| Formula | Space group | Case | Method | Remark | Result |
|---|---|---|---|---|---|
| TiN(001)/monoclinic HfO₂(010)/TiN(001) capacitor with excess oxygen (3.7 atoms/nm²) | - | Ti atom (bonded to 1 C at 1.88 Å and 5 N at 2.10 to 2.44 Å; bonded to the added C; 0.3 Å outside the electrode's outer plane) at C on O's site (2.2 Å into the monoclinic HfO2(010) from the electrode's outer plane) in a stack | PBEsol ΔSCF on r2SCAN geometries | atoms' shifts narrowly missed their lab check; one small model of the interface | XPS binding-energy shift of Ti 2p from the same atom's defect-free value -0.45 eV; initial-state contribution to the Ti 2p core-level shift relative to the same atom without the defect -1.03 eV; contribution of final-state screening to the titanium 2p XPS shift compared with the same atom without the defect 0.58 eV |
| rutile titanium(IV) oxide | #136 | Hf at the Ti position, charge 0, atom: Ti with 6 O at 1.92 to 2.01 Å, 3.0 Å from the defect | PBEsol ΔSCF on r2SCAN geometries | such values missed their lab check, which had only other elements | Ti 2p XPS chemical shift relative to the defect-free host -0.07 eV |